Calculated properties

compound, case, theory, remark, stable net charge for E_F anywhere between E_v and E_c of bixbyite In2O3 [e]
In on Al's site near the interface of amorphous Al2O3 on bixbyite In2O3(001), "1.7 Å into the amorphous Al2O3 from interface 1, at a site bonded to 4 O", HISS, one site in one model; shallow levels aren't counted, 0.00